Computed values

## In2GeSe2 (P-3m1), neutral Se vacancy, Se-rich
r²SCAN+rVV10 results
defect formation energy: 2.65 eV

## ZnSc3N2 (P63/mmc), point defect V_N⁰, N-rich conditions
r2SCAN results
defect formation energy: 4.66 eV

## YSc2N3 (C2/m), point defect V_N⁰, N-rich conditions
r2SCAN results
defect formation energy: 2.82 eV

## CuGaTeS (Cc), point defect V_S⁰, S-rich conditions
r²SCAN+rVV10 results
defect formation energy: 2.89 eV

## BaAg2Te2 (Pnma), point defect V_Te⁰, Te-rich conditions
r²SCAN+rVV10 results
defect formation energy: 2.00 eV

## Zr3SbN (Cmcm), point defect V_N⁰, N-rich conditions
r2SCAN results
defect formation energy: 3.85 eV

## AgBi3Te5 (P3m1), point defect V_Te⁰, Te-rich conditions
r²SCAN+rVV10 results
defect formation energy: 1.34 eV

## LuZn3N3 (P63/mmc), point defect V_Zn⁰, Zn-rich conditions
r2SCAN results
defect formation energy: 1.83 eV